[r²SCAN+rVV10] cubic PtInSb (F-43m): shear modulus G = 27 GPa, Young's modulus = 76 GPa
[r²SCAN+U] monoclinic NbMoO5 (Cm): shear modulus G = 50 GPa, Young's modulus = 134 GPa
[r²SCAN+rVV10] monoclinic PtAuTe4 (C2/m): shear modulus G = 33 GPa, Young's modulus = 84 GPa
[r2SCAN] orthorhombic ordered Hf0.5Ti0.5O2 (P212121): shear modulus G = 79 GPa, Young's modulus = 209 GPa
[r2SCAN] orthorhombic Be2SiO4 (Pnma): shear modulus G = 100 GPa, Young's modulus = 241 GPa; vs expt.: Be2SiO4 (phenacite, R-3): shear modulus 98.9 GPa (single crystal, 298 K, isotropic average)
[r²SCAN+rVV10] monoclinic Os3P3Te2Se (P21/c): shear modulus G = 115 GPa, Young's modulus = 281 GPa
[r2SCAN] ErCo2B2 (I4/mmm): shear modulus G = 121 GPa, Young's modulus = 289 GPa
[r²SCAN+rVV10] tetragonal Sr3NdGe4O12 (P4/mmm): shear modulus G = 123 GPa, Young's modulus = 304 GPa